## TaReSi in #189
r2SCAN+SOC results
density of states within about 0.2 eV of the Fermi energy: 0.602 states/eV per atom

## VNiGa₂(110) slab in #123, film 3.8 angstroms in thickness
r2SCAN results
density of states within about 0.2 eV of the Fermi energy: 0.698 states/eV per atom

## Mg₅TiIr₆(001) slab in #71, film 19.5 angstroms in thickness
r2SCAN results
density of states within about 0.2 eV of the Fermi energy: 0.419 states/eV per atom

## Nb₃MoRu₂, film with its surfaces parallel to the (010) planes, film thickness ~13 Å, {110}-oriented with respect to the parent cubic axes
r2SCAN results
density of states within about 0.2 eV of the Fermi energy: 0.711 states/eV per atom

## YHf₅N₆(010) slab in #12, film 4.8 angstroms in thickness
HSEsol results
density of states within about 0.2 eV of the Fermi energy: 0.497 states/eV per atom

## Zr₄NiCu(100) slab in #97, film 9.8 angstroms in thickness
r2SCAN results
remark: doubtful: the average over energy may be far from the value at the Fermi level itself, and can even change the other way
density of states within about 0.2 eV of the Fermi energy: 1.136 states/eV per atom

## ScPd₅Ag₂(100) slab in #139, film 4.0 angstroms in thickness
HSE06 results
density of states within about 0.2 eV of the Fermi energy: 0.248 states/eV per atom

## Fe3Sn in P63/mmc, (10-10) surface, 13.9 Å film
HSE06 results
density of states within about 0.2 eV of the Fermi energy: 0.317 states/eV per atom
spin polarization near the Fermi level: -23.38 %
highest spin magnetic moment among all atomic sites: 3.048 Bohr magnetons

## ZrIrCoZn in F-43m, (110) surface, 6.5 Å film
MS-PBEl results
density of states within about 0.2 eV of the Fermi energy: 0.877 states/eV per atom

## Zr₃Co₂Ga₄ in #12
r2SCAN+rVV10 results
density of states within about 0.2 eV of the Fermi energy: 0.612 states/eV per atom

## Mo₃MnGa₂C₂(11-20) slab in #156, film 4.5 angstroms in thickness
HSE06 results
density of states within about 0.2 eV of the Fermi energy: 0.231 states/eV per atom
spin polarization near the Fermi level: 42.67 %
highest spin magnetic moment among all atomic sites: 3.762 Bohr magnetons

## Ca₂ZnGa₆(110) slab in #12, film 20.1 angstroms in thickness
r2SCAN results
density of states within about 0.2 eV of the Fermi energy: 0.320 states/eV per atom

## triclinic IrTe2 in P-1, (001) surface, 8.5 Å film
HISS results
density of states within about 0.2 eV of the Fermi energy: 0.560 states/eV per atom

## Pt8Ag in P-31m
rMS-RPBEl results
density of states within about 0.2 eV of the Fermi energy: 1.435 states/eV per atom

## TaW(001) slab in #2, film 9.1 angstroms in thickness
r2SCAN results
remark: doubtful
density of states within about 0.2 eV of the Fermi energy: 0.724 states/eV per atom

## Ti₅Ni₃(110) slab in #123, film 4.2 angstroms in thickness
LDA results
density of states within about 0.2 eV of the Fermi energy: 1.400 states/eV per atom